Computed values

1. Ca1 Nb1 Pd6 (P4/mmm, tetragonal), neutral calcium vacancy (V_Ca), cell size N_atoms = 32: DFT-HSE06 (remark: doubtful) density of states within about 0.4 eV of the Fermi level 0.305 states/eV per atom
2. Bi3 Sb1 Te2 (C2/c, monoclinic), (010) facet, 7.0 Å thick film: DFT-PBEsol density of states within about 0.2 eV of the Fermi level 0.485 states/eV per atom
3. LiAlSi2O6 (C222), neutral Al interstitial, 40-atom cell: DFT-PBEsol net spin moment of the cell 1 μB, largest spin moment on one atom 0.055 μB
4. Ga3 La2 Rh4 Zn1 (P-4m2, tetragonal), substitutional aluminum on the zinc site (Al_Zn), 1/4 substitution: r²SCAN+rVV10 substitution energy -0.72 eV
5. Ca2 Ni2 Zn1 (Immm, orthorhombic): DFT-PBEsol lowest optical phonon at the zone centre (negative if imaginary) 122.7 cm⁻¹
6. barium magnesium fluoride (Cmc21, orthorhombic), substitutional zinc on the magnesium site (Zn_Mg), 1/4 substitution: PET-OMat-S (machine-learned potential) substitution energy 3.61 eV
7. F6 Mg1 Mo1 (C2/m, monoclinic), sheet, thickness of 2 layers: vdW-DF-C09 cleavage energy 0.41 J/m²
8. In2 La6 Sb1, (10-10) film, slab thickness of about 8 Å, indexed in the ordered cell, In atoms nearest the surface replaced with Ga: DFT-PBEsol mean distance to the nearest neighbour 3.098 Å, height between the outermost atoms 5.452 Å, distance from a replaced site to the nearest atom of the rest of the film 2.977 Å
9. Ag1 Ga1 P2 S2 Se4 (C2, monoclinic): r²SCAN+D3(BJ) median energy of the optical transitions 5.049 eV, energy of mixing from AgGaP2S6 and AgGaP2Se6 in the C2 structure 2.806 meV/atom
10. Ca2 Pd9 Zr1 (P4/mmm, tetragonal), substitutional platinum on the palladium site (Pt_Pd) (site 3 of 4), 1/18 substitution: DFT-HSE06 density of states within about 0.4 eV of the Fermi level 0.346 states/eV per atom
11. Ag1 S2 Ta1 (P63/mmc, hexagonal), neutral tantalum vacancy (V_Ta), cell size N_atoms = 32: r²SCAN+rVV10 (remark: doubtful: the moment doesn't fit the electron count, so bands are partly filled on this k-mesh) net spin moment of the cell 0.584 μB, largest spin moment on one atom 0.052 μB
12. N2 Te1 U2 (I4/mmm, tetragonal), (101) facet, 7.3 Å thick film: DFT-HSE06 (remark: doubtful) electron affinity 1.79 eV
13. ordered Zn1.5Cd0.5GePbAs4 (C2, monoclinic): DFT-HSE06 (remark: doubtful: it includes the strain energy of another functional's geometry) energy of mixing from Zn2GePbAs4 and Cd2GePbAs4 in the I-42m structure 3.949 meV/atom
14. Ag2 Pt7 (P-31m, trigonal): rev-vdW-DF2 calculated band gap 0.00 eV
15. In1 Ni1 O3 (R3c, rhombohedral), (11-20) facet, 7.8 Å thick film: DFT-r2SCAN electron affinity 6.15 eV
16. C1 N4 Nb3 Ti2 (P-6m2, hexagonal), neutral carbon vacancy (V_C), 40-atom supercell, referenced to the pure elements: rev-vdW-DF2 (remark: doubtful: it includes the strain energy of another functional's geometry) formation energy 0.76 eV
17. Ca1 Mg4 Pd2 (P42/mnm, tetragonal), substitutional aluminum on the magnesium site (Al_Mg), 1/16 substitution: optB88-vdW density of states within about 0.4 eV of the Fermi level 0.409 states/eV per atom
18. Al2 Nb1 Ru1 (P4/mmm, tetragonal), substitutional cadmium on the aluminum site (Cd_Al), Cd doping level: 5%: DFT-HSE06 density of states within about 0.4 eV of the Fermi level 0.411 states/eV per atom
19. Ba2ZnAs2 (C2/c), Au substituting for Zn, 1 in 6: DFT-PBEsol substitution energy 0.78 eV
20. Ag1 Cd2 S4 Tl1 (I-42m, tetragonal), substitutional tellurium on the sulfur site (Te_S), 1/16 substitution: DFT-PBEsol substitution energy 0.56 eV
21. As2 Cu1 Mg2 O8 (P-1, triclinic), neutral oxygen vacancy (V_O) (site 1 of 4), cell size N_atoms = 26: DFT-HSE06 (remark: doubtful) calculated widest gap near the Fermi level 3.104 eV
22. Co3 Ni2 Pt4 (C2/m, monoclinic): MACE-MPA-0 (machine-learned potential) formation energy -0.09 eV per atom
23. Al1 As3 Cd3 Ga2 Se3 (Cm, monoclinic): DFT-r2SCAN volume 25.5 Å³ per atom
24. Cu1 Ga2 Ru1 (P4/mmm, tetragonal), (110) facet, 8.8 Å thick film: WC density of states within about 0.2 eV of the Fermi level 0.491 states/eV per atom
25. CuZnHgBSe4 (C2): DFT (LDA) (remark: doubtful: it includes the strain energy of another functional's geometry) energy of mixing from CuHg2BSe4 and CuZn2BSe4 in the I-4 structure -11.69 meV/atom
26. Co4 Ru1 Zr5 (P4/mmm, tetragonal), (110) facet, 4.5 Å thick film: DFT-HSE06 (remark: doubtful: it includes the strain energy of another functional's geometry) surface energy 2.13 J/m²
27. W4Cr5 (I4/mmm), (100) surface, 8.9 Å film: DFT-PBEsol work function 4.21 eV
28. Rh1 Ru1 Ti1 Zn1, (110) film, roughly 8 angstroms thick: optB86b-vdW work function 4.72 eV
29. Mo2 Ta1 W1 (Immm, orthorhombic), (010) facet, 4.5 Å thick film: DFT-PBEsol surface energy 3.13 J/m²
30. ordered Cs0.5RbKLi0.5Bi (R-3m, rhombohedral): DFT-PBEsol bulk modulus 12 GPa
31. As2 Ba1 Ca1 Cd1 (Cmc21, orthorhombic): DFT-PBEsol calculated smallest direct gap 0.748 eV
32. Sr2LaTaO6 (P21/c), neutral Ta-on-La antisite, 40-atom cell: DFT-r2SCAN (remark: doubtful: the moment doesn't fit the electron count, so bands are partly filled on this k-mesh) net spin moment of the cell 0.889 μB, largest spin moment on one atom 0.365 μB